Relaxed structures from a DFT study of F on C's site next to vanadium (V, which isn't a vacancy) on Si's site in SiC (P63mc); 4H polytype

They can include metastable forms, forms that only their symmetry keeps from distorting, and reference structures, such as a clean host or a free molecule. Many lattices were held, and may come from another functional. Learned potentials proposed many of the starting structures, and made any amorphous part.

A supercell with the defect (47 C, 1 F, 47 Si and 1 V atoms, charge -1, net moment 3 μB), relaxed in r2SCAN:
96
Lattice="9.2337 5.3311 0 -9.2337 5.3311 0 0 5.3311 10.0772" pbc="T T T"
Si 1.554 2.673 0.013
Si -6.125 5.326 0.037
Si 6.18 5.322 0.002
Si -1.554 7.987 0.009
Si 1.572 7.982 0.02
Si 0.02 10.65 0.047
C -1.539 2.654 1.874
C 1.54 2.663 1.889
C -6.144 5.325 1.92
C -3.098 5.335 1.854
C -0.003 5.339 1.884
C 3.094 5.335 1.864
C 6.14 5.323 1.904
C -4.625 7.995 1.889
C -1.569 8.008 1.88
C 1.575 8.003 1.889
C 4.625 7.992 1.884
C 0.018 10.654 1.937
Si -1.588 4.418 2.443
Si 0 7.169 2.442
Si 0 1.777 2.526
Si -4.615 4.433 2.526
Si 1.578 4.43 2.457
Si 4.616 4.439 2.529
Si -6.156 7.106 2.532
Si -3.088 7.105 2.519
Si 3.092 7.103 2.522
Si 6.158 7.101 2.52
Si -1.545 9.784 2.528
Si 1.551 9.772 2.548
C -1.591 4.427 4.304
C 1.555 4.44 4.329
C -0.006 7.17 4.3
C -6.171 7.116 4.428
C -3.09 7.109 4.405
C 3.078 7.105 4.413
C 6.156 7.114 4.419
C -4.635 9.777 4.427
C -1.549 9.787 4.41
C 1.539 9.769 4.436
C 4.607 9.769 4.407
C -0.002 12.448 4.418
Si -0.027 5.352 4.509
Si -3.093 5.335 5.046
Si 3.055 5.341 5.047
Si -7.715 8.018 5.047
Si -4.624 7.999 5.049
Si -1.552 8.009 5.038
Si 1.537 7.988 5.04
Si 4.615 7.999 5.048
Si 7.698 8.01 5.037
Si -3.086 10.668 5.048
Si -0.006 10.666 5.049
Si 3.074 10.664 5.053
F -0.094 5.404 6.119
C -4.617 7.998 6.928
C -1.517 8.047 6.885
C 1.535 7.985 6.927
C 4.604 7.982 6.928
C 6.118 10.623 6.891
C -6.209 10.661 6.939
C -3.097 10.667 6.931
C 0.007 10.683 6.931
C 3.066 10.679 6.935
C -1.536 13.343 6.927
C 1.513 13.379 6.943
Si -3.05 8.863 7.534
Si -0.013 8.878 7.541
Si 3.071 8.886 7.546
Si 6.151 8.907 7.544
Si 4.652 11.54 7.539
Si -1.544 11.562 7.544
V -1.261 6.065 7.58
Si -6.158 8.892 7.562
Si -4.643 11.548 7.552
Si 1.532 11.578 7.552
Si 1.521 6.235 7.716
Si -0.025 14.239 7.716
C -3.059 8.873 9.439
C 0.013 8.883 9.448
C 3.085 8.887 9.446
C 6.156 8.879 9.447
C -4.614 11.547 9.447
C -1.538 11.549 9.444
C 4.64 11.547 9.442
C -6.142 8.888 9.459
C 1.554 11.551 9.45
C -1.508 6.188 9.581
C 1.592 6.228 9.571
C 0.018 14.165 9.573
Si -3.077 10.653 10.045
Si 3.104 10.665 10.05
Si -4.596 7.988 10.062
Si -1.517 7.963 10.058
Si 4.621 7.995 10.068
Si 0.007 10.661 10.051

A supercell with the defect (47 C, 1 F, 47 Si and 1 V atoms, charge -1, net moment 3 μB), relaxed in HSE06:
96
Lattice="9.2337 5.3311 0 -9.2337 5.3311 0 0 5.3311 10.0772" pbc="T T T"
Si 1.554 2.672 0.012
Si -6.125 5.326 0.038
Si 6.182 5.323 0.001
Si -1.554 7.987 0.008
Si 1.573 7.982 0.02
Si 0.019 10.65 0.051
C -1.538 2.655 1.874
C 1.54 2.663 1.889
C -6.144 5.325 1.921
C -3.098 5.336 1.854
C -0.003 5.339 1.885
C 3.095 5.336 1.863
C 6.141 5.324 1.904
C -4.625 7.995 1.889
C -1.57 8.008 1.88
C 1.576 8.003 1.889
C 4.625 7.992 1.884
C 0.018 10.654 1.94
Si -1.588 4.418 2.441
Si 0 7.17 2.441
Si 0 1.778 2.526
Si -4.615 4.433 2.525
Si 1.578 4.43 2.456
Si 4.617 4.44 2.529
Si -6.156 7.106 2.532
Si -3.088 7.105 2.519
Si 3.093 7.103 2.522
Si 6.159 7.101 2.519
Si -1.546 9.785 2.528
Si 1.552 9.772 2.549
C -1.592 4.427 4.303
C 1.555 4.439 4.328
C -0.007 7.17 4.3
C -6.17 7.116 4.428
C -3.089 7.109 4.406
C 3.078 7.105 4.414
C 6.156 7.114 4.419
C -4.635 9.777 4.427
C -1.55 9.788 4.409
C 1.539 9.768 4.437
C 4.606 9.769 4.406
C -0.002 12.448 4.419
Si -0.027 5.352 4.507
Si -3.095 5.334 5.044
Si 3.055 5.34 5.046
Si -7.714 8.017 5.047
Si -4.623 7.999 5.049
Si -1.552 8.011 5.039
Si 1.536 7.987 5.04
Si 4.615 7.999 5.048
Si 7.698 8.01 5.037
Si -3.087 10.668 5.048
Si -0.007 10.666 5.049
Si 3.074 10.664 5.053
F -0.092 5.4 6.118
C -4.617 7.998 6.929
C 1.533 7.982 6.929
C 4.603 7.981 6.929
C -1.519 8.053 6.886
C 6.115 10.62 6.888
C -6.209 10.661 6.94
C -3.099 10.669 6.932
C 0.007 10.684 6.932
C 3.065 10.679 6.935
C -1.534 13.344 6.928
C 1.514 13.379 6.944
Si -3.049 8.865 7.534
Si -0.014 8.88 7.54
Si 3.07 8.885 7.546
Si 6.149 8.906 7.543
Si 4.652 11.539 7.538
Si -1.545 11.562 7.544
V -1.257 6.059 7.572
Si -6.157 8.891 7.563
Si -4.644 11.548 7.552
Si 1.532 11.578 7.552
Si 1.52 6.23 7.718
Si -0.022 14.237 7.718
C -3.059 8.874 9.44
C 0.013 8.883 9.448
C 3.084 8.887 9.446
C 6.156 8.88 9.446
C -4.614 11.547 9.447
C -1.538 11.549 9.444
C 4.64 11.548 9.441
C -6.142 8.888 9.46
C 1.555 11.551 9.451
C -1.506 6.189 9.581
C 1.591 6.226 9.573
C 0.018 14.166 9.575
Si -3.077 10.653 10.044
Si 3.104 10.665 10.049
Si -4.596 7.988 10.061
Si -1.518 7.963 10.058
Si 4.621 7.995 10.067
Si 0.007 10.661 10.051

A supercell with the defect (47 C, 1 F, 47 Si and 1 V atoms, charge -1, net moment 3 μB), relaxed in PBEsol:
96
Lattice="9.2337 5.3311 0 -9.2337 5.3311 0 0 5.3311 10.0772" pbc="T T T"
Si 1.549 2.674 0.008
Si -6.126 5.324 0.029
Si 6.158 5.333 0.011
Si -1.556 7.993 0
Si 1.576 7.985 0.011
Si 0.026 10.648 0.058
C -1.533 2.656 1.876
C 1.539 2.662 1.889
C -6.147 5.325 1.914
C -3.097 5.337 1.851
C -0.003 5.34 1.879
C 3.092 5.333 1.868
C 6.137 5.32 1.909
C -4.625 7.994 1.887
C -1.569 8.01 1.872
C 1.579 8.005 1.881
C 4.627 7.992 1.883
C 0.019 10.652 1.942
Si -1.583 4.422 2.44
Si 0.002 7.168 2.431
Si 0.002 1.778 2.529
Si -4.615 4.433 2.523
Si 1.571 4.432 2.464
Si 4.614 4.435 2.533
Si -6.155 7.105 2.53
Si -3.086 7.105 2.517
Si 3.094 7.102 2.521
Si 6.161 7.1 2.519
Si -1.547 9.782 2.529
Si 1.554 9.769 2.55
C -1.592 4.424 4.302
C 1.548 4.441 4.349
C -0.002 7.174 4.29
C -6.167 7.113 4.426
C -3.084 7.106 4.403
C 3.081 7.102 4.413
C 6.161 7.113 4.42
C -4.633 9.773 4.428
C -1.549 9.786 4.409
C 1.542 9.763 4.439
C 4.607 9.769 4.404
C 0.001 12.445 4.421
Si -0.036 5.359 4.53
Si -3.087 5.331 5.042
Si 3.061 5.335 5.046
Si -7.709 8.013 5.046
Si -4.618 7.994 5.048
Si -1.544 8.006 5.034
Si 1.535 7.981 5.039
Si 4.619 8 5.044
Si 7.701 8.014 5.037
Si -3.084 10.666 5.048
Si -0.004 10.661 5.047
Si 3.077 10.661 5.053
F -0.18 5.47 6.149
C 1.525 7.946 6.93
C -4.608 7.989 6.926
C -1.512 8.029 6.882
C 4.61 7.981 6.927
C -6.19 10.65 6.935
C 6.132 10.627 6.887
C -3.088 10.668 6.931
C 0.01 10.677 6.931
C 3.065 10.668 6.935
C -1.511 13.367 6.931
C 1.53 13.369 6.94
Si -3.043 8.853 7.534
Si -0.007 8.878 7.534
Si 3.067 8.871 7.547
Si 6.152 8.904 7.539
Si -4.634 11.546 7.549
Si 4.662 11.534 7.542
Si -1.534 11.571 7.544
Si -6.14 8.881 7.557
Si 1.538 11.571 7.55
V -1.36 6.12 7.675
Si 1.528 6.182 7.693
Si 0.018 14.262 7.692
C -3.063 8.88 9.438
C 0.008 8.882 9.444
C 3.081 8.885 9.445
C 6.153 8.888 9.443
C 4.631 11.548 9.441
C -4.616 11.55 9.443
C -1.537 11.555 9.441
C 1.553 11.552 9.447
C -6.138 8.888 9.453
C -1.526 6.197 9.617
C 1.58 6.224 9.555
C 0.018 14.18 9.557
Si -3.078 10.658 10.042
Si 0.006 10.663 10.047
Si -4.594 7.988 10.063
Si -1.534 7.979 10.067
Si 4.62 7.996 10.066
Si 3.098 10.664 10.051

A supercell with the defect (47 C, 1 F, 47 Si and 1 V atoms, charge -1, net moment 3 μB), relaxed in RPBE:
96
Lattice="9.2337 5.3311 0 -9.2337 5.3311 0 0 5.3311 10.0772" pbc="T T T"
Si 1.554 2.674 0.01
Si -6.123 5.325 0.038
Si 6.176 5.32 0.001
Si -1.556 7.987 0.008
Si 1.574 7.981 0.02
Si 0.022 10.65 0.043
C -1.539 2.652 1.871
C 1.538 2.66 1.887
C -6.145 5.324 1.923
C -3.1 5.336 1.854
C -0.004 5.339 1.889
C 3.096 5.337 1.86
C 6.138 5.323 1.904
C -4.628 7.995 1.889
C -1.573 8.008 1.88
C 1.577 8.004 1.89
C 4.625 7.992 1.885
C 0.016 10.653 1.935
Si -1.589 4.418 2.442
Si -0.001 7.171 2.44
Si -0.001 1.777 2.525
Si -4.615 4.432 2.528
Si 1.582 4.428 2.451
Si 4.615 4.439 2.53
Si -6.158 7.106 2.533
Si -3.091 7.105 2.519
Si 3.093 7.103 2.523
Si 6.158 7.1 2.521
Si -1.547 9.784 2.528
Si 1.55 9.772 2.549
C -1.594 4.427 4.31
C 1.565 4.434 4.32
C -0.008 7.173 4.304
C -6.172 7.115 4.429
C -3.092 7.109 4.405
C 3.079 7.105 4.414
C 6.156 7.113 4.419
C -4.635 9.777 4.427
C -1.55 9.787 4.411
C 1.538 9.769 4.438
C 4.608 9.77 4.411
C -0.003 12.448 4.418
Si -0.021 5.349 4.489
Si -3.092 5.338 5.05
Si 3.055 5.339 5.046
Si -7.715 8.018 5.046
Si -4.625 7.999 5.049
Si -1.554 8.007 5.036
Si 1.536 7.989 5.041
Si 4.616 7.999 5.049
Si 7.697 8.01 5.039
Si -3.087 10.667 5.049
Si -0.008 10.666 5.049
Si 3.075 10.664 5.055
F -0.03 5.374 6.131
C -4.621 7.999 6.929
C -1.52 8.031 6.886
C 1.533 7.981 6.927
C 4.606 7.984 6.929
C 6.128 10.636 6.898
C -6.217 10.664 6.939
C -3.099 10.665 6.933
C 0.004 10.681 6.933
C 3.064 10.682 6.937
C -1.534 13.348 6.929
C 1.506 13.386 6.943
Si -3.054 8.861 7.534
Si -0.014 8.875 7.541
Si 3.07 8.887 7.546
Si 6.151 8.912 7.546
Si 4.651 11.542 7.541
Si -1.546 11.563 7.544
V -1.254 6.068 7.587
Si -6.161 8.893 7.563
Si -4.648 11.548 7.552
Si 1.528 11.582 7.552
Si 1.514 6.235 7.718
Si -0.029 14.25 7.717
C -3.058 8.873 9.438
C 0.013 8.885 9.447
C 3.084 8.888 9.445
C 6.154 8.879 9.446
C -4.615 11.547 9.446
C -1.539 11.55 9.444
C 4.64 11.549 9.441
C 1.554 11.552 9.45
C -6.141 8.889 9.459
C -1.511 6.186 9.571
C 1.593 6.227 9.572
C 0.018 14.166 9.575
Si -3.078 10.653 10.043
Si 3.104 10.666 10.047
Si -4.596 7.989 10.063
Si -1.516 7.965 10.054
Si 4.619 7.995 10.067
Si 0.006 10.663 10.051
